Computed values

HfBaOx glass (Hf:Ba = 61:39) by r²SCAN+rVV10 (remark: a learned potential made the glass; this method failed its lab check; its conductivities tend to be low) -> κ_AF at 100 K 0.333 W m-1 K-1, κ_AF at 150 K 0.426 W m-1 K-1, κ_AF at 200 K 0.493 W m-1 K-1, κ_AF at 250 K 0.541 W m-1 K-1, κ_AF at 400 K 0.615 W m-1 K-1, κ_AF at 500 K 0.637 W m-1 K-1
As–Te–Se–S glass (5 at.% As, 78 at.% Te, 6 at.% Se and 11 at.% S) by r²SCAN+rVV10 (remark: a learned potential made the glass; this method failed its lab check; its conductivities tend to be low) -> κ_AF at 600 K 0.142 W m-1 K-1
SiAlZrOx glass (Si:Al:Zr = 59:30:11) by r²SCAN+rVV10 (remark: a learned potential made the glass; the cells have voids; this method failed its lab check; its conductivities tend to be low) -> κ_AF at 100 K 0.404 W m-1 K-1, κ_AF at 150 K 0.567 W m-1 K-1, κ_AF at 200 K 0.682 W m-1 K-1, κ_AF at 250 K 0.766 W m-1 K-1, κ_AF at 400 K 0.917 W m-1 K-1, κ_AF at 500 K 0.971 W m-1 K-1
TeO₂-WO₃-Na₂O-Nb₂O₅ glass (19 mol% WO₃, 7 mol% Na₂O and 4 mol% Nb₂O₅, balance TeO₂) by r²SCAN+rVV10 (remark: a learned potential made the glass; this method failed its lab check; its conductivities tend to be low) -> κ_AF at 600 K 0.577 W m-1 K-1
amorphous Si50Al25P25 oxide by r²SCAN+rVV10 (remark: a learned potential made the glass; this method failed its lab check; its conductivities tend to be low) -> κ_AF at 600 K 1.04 W m-1 K-1
silicon titanium magnesium oxide glass (Ti/(Si+Ti+Mg) = 0.16, Mg/(Si+Ti+Mg) = 0.05) by r²SCAN+rVV10 (remark: a learned potential made the glass; this method failed its lab check; its conductivities tend to be low) -> κ_AF at 100 K 0.453 W m-1 K-1, κ_AF at 150 K 0.616 W m-1 K-1, κ_AF at 200 K 0.727 W m-1 K-1, κ_AF at 250 K 0.807 W m-1 K-1, κ_AF at 400 K 0.950 W m-1 K-1, κ_AF at 500 K 1.00 W m-1 K-1
ZrAlSiOx glass (Zr:Al:Si = 75:13:12) by r²SCAN+rVV10 (remark: a learned potential made the glass; this method failed its lab check; its conductivities tend to be low) -> κ_AF at 600 K 1.16 W m-1 K-1
Al-Hf-O-N glass (cation ratio Al:Hf = 83:17, N/(N+O) = 0.28) by r²SCAN+rVV10 (remark: a learned potential made the glass; this method failed its lab check; its conductivities tend to be low) -> κ_AF at 100 K 0.416 W m-1 K-1, κ_AF at 150 K 0.673 W m-1 K-1, κ_AF at 200 K 0.879 W m-1 K-1, κ_AF at 250 K 1.03 W m-1 K-1, κ_AF at 400 K 1.30 W m-1 K-1, κ_AF at 500 K 1.38 W m-1 K-1
Ge–Sb–Se glass (29 at.% Ge, 14 at.% Sb and 57 at.% Se) by r²SCAN+rVV10 (remark: a learned potential made the glass; this method failed its lab check; its conductivities tend to be low) -> κ_AF at 100 K 0.155 W m-1 K-1, κ_AF at 150 K 0.165 W m-1 K-1, κ_AF at 200 K 0.169 W m-1 K-1, κ_AF at 250 K 0.171 W m-1 K-1, κ_AF at 400 K 0.174 W m-1 K-1, κ_AF at 500 K 0.174 W m-1 K-1
SiO glass (atomic ratio Si:O = 90:10, 2.385 g/cm3) by r²SCAN+rVV10 (remark: a learned potential made the glass; this method failed its lab check; its conductivities tend to be low) -> κ_AF at 600 K 0.791 W m-1 K-1
SiCaZnZrOx glass (Si:Ca:Zn:Zr = 63:14:12:11) by r²SCAN+rVV10 (remark: a learned potential made the glass; this method failed its lab check; its conductivities tend to be low) -> κ_AF at 100 K 0.404 W m-1 K-1, κ_AF at 150 K 0.538 W m-1 K-1, κ_AF at 200 K 0.628 W m-1 K-1, κ_AF at 250 K 0.691 W m-1 K-1, κ_AF at 400 K 0.803 W m-1 K-1, κ_AF at 500 K 0.843 W m-1 K-1
In–As–Se glass (18 at.% In, 20 at.% As and 62 at.% Se) by r²SCAN+rVV10 (remark: a learned potential made the glass; this method failed its lab check; its conductivities tend to be low) -> κ_AF at 600 K 0.176 W m-1 K-1